Simulation summary

LaRu$_2$Si$_2$ (I4/mmm, no. 139)
functional: r2SCAN meta-GGA
La 5d orbital occupancy per atom: 2.1
lanthanum 5d band centre (filled states only, Fermi level at zero): -2.81 eV
La 4f orbital occupancy per atom: 0.2
lanthanum 4f band centre (filled states only, Fermi level at zero): -2.01 eV
Ru 4d orbital occupancy per atom: 7.5
ruthenium 4d band centre (filled states only, Fermi level at zero): -2.49 eV

Cs3Ag2YF9 (P-3m1)
functional: r2SCAN meta-GGA
F 2p orbital occupancy per atom: 5.7
fluorine 2p band centre (filled states only, Fermi level at zero): -3.90 eV

Rb$_2$NaNbSe$_4$ (Fddd, no. 70)
functional: r2SCAN+rVV10
Rb 4p orbital occupancy per atom: 6.0
VBM-referenced center of mass of the occupied Rb 4p partial DOS: -10.35 eV
Nb 4d orbital occupancy per atom: 4.0
Se 4p orbital occupancy per atom: 4.8
VBM-referenced center of mass of the occupied Se 4p partial DOS: -1.36 eV

LaMo2SbO9 (C2/c)
functional: r2SCAN meta-GGA
Sb 5s orbital occupancy per atom: 1.5
VBM-referenced center of mass of the occupied Sb 5s partial DOS: -5.65 eV
Sb 5p orbital occupancy per atom: 1.5
VBM-referenced center of mass of the occupied Sb 5p partial DOS: -3.11 eV
O 2p orbital occupancy per atom: 4.8
VBM-referenced center of mass of the occupied O 2p partial DOS: -2.51 eV